Simulation summary

Calculations on Ta4SeS in P4mm with PBEsol yield a volume per atom of 17.4 Å³/atom.
With r²SCAN, we obtain for InGaS2 in Pmn21 a volume per atom of 23.0 Å³/atom.
Calculations on AlVSe4 in C2 with PET-MAD-S 1.6 (machine-learned potential) yield a volume per atom of 27.2 Å³/atom.
Calculations on PdPt2Ni in Pmmm with EAM (force field) yield a volume per atom of 13.8 Å³/atom.